Computed values

Formula; Space group; System; Method; Remark; Result
ordered Mg0.125Zn0.875Se; #216; Mn atom occupying a Zn lattice site (Mn_Zn), an ordered alloy, on the 4b site with 4 Se neighbours at a mean 2.47 Å; r²SCAN; -; "unpaired electrons (charge 0) 5; local moment on the Mn atom (charge 0, in its PAW sphere) 4.40 μB"
cubic La2O3; Ia-3; interstitial Ag; r²SCAN; "the spin is unsure; a lower state may be missing"; "unpaired electrons (charge +2) 1; unpaired electrons (charge +1) 0.0; unpaired electrons (charge -1) 0.0; local moment on the Ag atom (charge +2, in its PAW sphere) 0.28 μB"
HfSiO4 (hafnium(IV) silicate); #141; Cu atom occupying a Si lattice site (Cu_Si); r²SCAN; the spin is unsure; "unpaired electrons (charge +1) 0.0; unpaired electrons (charge -1) 2; unpaired electrons (charge -2) 1; unpaired electrons (charge -3) 0.0; local moment on the Cu atom (charge -1, in its PAW sphere) 0.96 μB; local moment on the Cu atom (charge -2, in its PAW sphere) 0.67 μB"
ordered GeSe0.75S0.25; #2; Nb atom occupying a Ge lattice site (Nb_Ge), an ordered alloy, on the 2i site with 1 S + 2 Se neighbours at a mean 2.53 Å; r²SCAN+rVV10; the spin is unsure; "unpaired electrons (charge +2) 1; unpaired electrons (charge +1) 2; unpaired electrons (charge 0) 3; unpaired electrons (charge -1) 2; unpaired electrons (charge -2) 1; local moment on the Nb atom (charge +2, in its PAW sphere) 0.76 μB"
YAG (yttrium aluminium garnet); -; Ba atom occupying an Al lattice site (Ba_Al), on the 24d site with 4 O neighbours at a mean 1.77 Å; r²SCAN; -; unpaired electrons (charge +1) 0.0
trigonal yttrium oxide fluoride; -; K atom occupying an Y lattice site (K_Y); r²SCAN; the spin is unsure; "unpaired electrons (charge +2) 2; unpaired electrons (charge +1) 1; unpaired electrons (charge -1) 1; unpaired electrons (charge -2) 0.0; local moment on the K atom (charge +2, in its PAW sphere) 0.01 μB; local moment on the K atom (charge +1, in its PAW sphere) 0.00 μB"
ordered Ga0.75Al0.25P; #215; Ta in an interstitial position (Ta_i), an ordered alloy; r²SCAN; "the spin is unsure; a lower state may be missing"; "unpaired electrons (charge +4) 1; unpaired electrons (charge +2) 3; unpaired electrons (charge +1) 2; unpaired electrons (charge 0) 1; unpaired electrons (charge -1) 0.0; local moment on the Ta atom (charge +4, in its PAW sphere) 0.35 μB"
Al7BN8; #8; Pd atom occupying an Al lattice site (Pd_Al), an ordered alloy, on the 4b site with 4 N neighbours at a mean 1.90 Å; r²SCAN; the spin is unsure; "unpaired electrons (charge +3) 0.0; unpaired electrons (charge +2) 1; unpaired electrons (charge +1) 0.0; unpaired electrons (charge 0) 1; unpaired electrons (charge -2) 1; unpaired electrons (charge -3) 0.0"
ordered ZnSe0.25S0.75; #215; Ge atom occupying a Zn lattice site (Ge_Zn), an ordered alloy; r²SCAN; -; "unpaired electrons (charge +2) 0.0; unpaired electrons (charge +1) 1; unpaired electrons (charge 0) 0.0; local moment on the Ge atom (charge +1, in its PAW sphere) 0.18 μB"
Cu2O (red copper oxide); #224; Nb atom occupying a Cu lattice site (Nb_Cu); r²SCAN; the spin is unsure; "unpaired electrons (charge 0) 2; unpaired electrons (charge -1) 1; unpaired electrons (charge -2) 0.0; local moment on the Nb atom (charge 0, in its PAW sphere) 0.89 μB; local moment on the Nb atom (charge -1, in its PAW sphere) 0.34 μB"
InAlP2; P-4m2; Hf on In's site; r²SCAN; -; "unpaired electrons (charge +1) 0.0; unpaired electrons (charge 0) 1"
monoclinic As2Se3; P21/c; Nb on As's site, on the 4e site with 3 Se neighbours at a mean 2.43 Å; r²SCAN+rVV10; the spin is unsure; "unpaired electrons (charge +2) 0.0; unpaired electrons (charge +1) 1; unpaired electrons (charge 0) 2; unpaired electrons (charge -1) 1; unpaired electrons (charge -2) 0.0; local moment on the Nb atom (charge +1, in its PAW sphere) 0.65 μB"